First-principles data

r²SCAN predicts that a Zn atom (neighbours O at 1.90, 1.99 and 2.12 Å; H at 1.76 Å; nearest metal Ga at 2.86 Å; 1.76 Å from the defect) at an O vacancy holding one H (charge 0; as H on metal; the missing O was bonded to 1 Ga and 2 Zn; nearest metals Ga at 1.9 Å, Zn at 1.9 Å, Zn at 2.2 Å, Zn at 3.4 Å and Ga at 3.8 Å) in amorphous InGaZnO4 (remark: a learned potential made the glass; it may ionize in a larger cell; this form is never the stable one in HSE06) has a s-projected atomic spin population (PAW sphere) of 0.008 electrons, an atomic p spin population (PAW sphere) of 0.009 electrons and a local d spin magnetization in the PAW sphere of 0.006 electrons.
r²SCAN gives a Ga atom (neighbours O at 1.82, 1.82, 1.88 and 1.88 Å; nearest metal Ga at 3.03 Å; 3.62 Å from the defect) at an O vacancy holding two H (charge +1; as two H on metals; the missing O was bonded to 2 Ga and 1 Zn; nearest metals Ga at 1.8 Å, Ga at 2.2 Å, Zn at 2.3 Å, Ga at 2.9 Å and Ga at 3.2 Å) in Ga-Zn-O in the amorphous phase (Ga:Zn at. ratio 5:1) (remark: a learned potential made the glass; the structure isn't a minimum in HSE06; this form is never the stable one in HSE06) a s-projected atomic spin population (PAW sphere) of 0.000 electrons, an atomic p spin population (PAW sphere) of 0.000 electrons and a local d spin magnetization in the PAW sphere of 0.001 electrons.